ClCuH3O3Zn in P2_1/m by r2SCAN+rVV10 and HSE06 => frequency of the strongest IR mode 3659 1/cm, band strength A of the most intense IR absorption 1094 km/mol, IR intensity summed over all modes 4224 km/mol, highest longitudinal-optic (LO) polar mode frequency 3695 1/cm
BaLaNO in Pca2_1 by r²SCAN => highest linear electro-optical (Pockels) coefficient 8.26 pm/V, maximum electro-optic figure of merit n³r 92.3 pm/V, maximum electro-optic figure of merit n³r/ε (ε along the field) 4.36 pm/V
InS in R-3m, holes by HSE06 + SOC => S (600 K, doping 1e+18 cm⁻³) 557 μV K⁻¹, S (600 K, doping 1e+19 cm⁻³) 360 μV K⁻¹, S (600 K, doping 1e+20 cm⁻³) 174 μV K⁻¹, S (600 K, doping 1e+21 cm⁻³) 49 μV K⁻¹
V5Te4 in C2/m, at 300 K by r²SCAN => median free path of the heat carriers 59 nm, median velocity of the phonons responsible for heat conduction 2.3 km/s, median relaxation time τ of the heat carriers 24 ps
BiFeO6Sb in P312 by r2SCAN+U => average phonon frequency of the Bi atoms 106 1/cm, average phonon frequency of the Fe atoms 256 1/cm, average phonon frequency of the Sb atoms 223 1/cm, average phonon frequency of the O atoms 402 1/cm
Ba3O6W in P2_1/c by r²SCAN => frequency of the strongest IR mode 295 1/cm, band strength A of the most intense IR absorption 1520 km/mol, IR intensity summed over all modes 11262 km/mol, highest longitudinal-optic (LO) polar mode frequency 666 1/cm
Ba2Ta6O15(SeO3)2 in C2/m by r²SCAN => rms vibrational amplitude of Ba in the a direction at 298 K 0.084 angstrom, square root of the b-axis mean-square displacement of Ba at 298 K 0.086 angstrom, r.m.s. amplitude of thermal vibration of Ba along the c-axis at T = 298 K 0.103 angstrom, rms vibrational amplitude of Ta in the a direction at 298 K 0.058 angstrom, square root of the b-axis mean-square displacement of Ta at 298 K 0.061 angstrom, r.m.s. amplitude of thermal vibration of Ta along the c-axis at T = 298 K 0.060 angstrom
CdCu2S2Se2Si in C2 by r²SCAN => NN Si–S separation 2.16 angstrom, NN Cu–S separation 2.28 angstrom, NN Si–Se separation 2.29 angstrom, NN Cd–S separation 2.56 angstrom